First-principles data

| formula | space group | case | theory | remark | result |
|---|---|---|---|---|---|
| Nb7Mo5 | Cmmm, orthorhombic | - | r2SCAN meta-GGA | - | DOS near E_F (about ±0.4 eV) 0.815 states/eV per atom |
| In2Ga3N5 | Imm2, orthorhombic | point defect Cd_Ga (site 2 of 2), substitution level 1/9 | DFT-LDA | doubtful | total spin moment per cell 0.003 Bohr magnetons; maximum site-projected spin moment 0.000 Bohr magnetons |